GaAlO3 [R3m, No. 160] | MACE-MPA-0+D3(BJ) (machine-learned potential) | volume: 10.5 Å³ per atom
As2AlNP2 [P3m1] | MACE-MPA-0 (machine-learned potential) (remark: doubtful: it relaxed to a cell whose proportions differ from the given one's by over 8%) | formation enthalpy: 0.17 eV/atom
GaAl2P3 [P3m1], -1% biaxial strain in the (11-20) plane | GFN1-xTB (tight binding) | elastic strain energy: 1.804 meV per atom | mean in-plane stress σ_∥ (positive = tensile): -1.398 GPa
ordered Sc0.75In0.25N [C2/m, No. 12] | GGA-PBEsol | hole effective mass (harmonic mean over directions): 0.564 m₀
CoPt2Si6 [P-3m1, No. 164] | PET-OMat-S (machine-learned potential) | wavenumber of the lowest-lying optical phonon at the Brillouin zone centre (negative if imaginary): 36.27 cm^-1
ordered Sn0.25Si0.75C [P-43m, No. 215], (111) plane strained biaxially by +0.5% | GGA-PBEsol | wavenumber of the lowest-lying optical phonon at the Brillouin zone centre (negative if imaginary): 217.1 cm^-1 | ε_∞ (isotropic average): 8.044 | n_∞ (orientational average): 2.836
cubic BaZrO3, at 8 GPa, starting from the P4mm structure | GGA-PBE (remark: doubtful: it includes the strain energy of another functional's geometry) | H − H(Pm-3m): -0.02 meV per atom
CaZrPt4 [F-43m, No. 216] | GGA-PBE | density of electronic states g(E) within roughly 0.2 eV on either side of the Fermi level: 0.550 states/eV per atom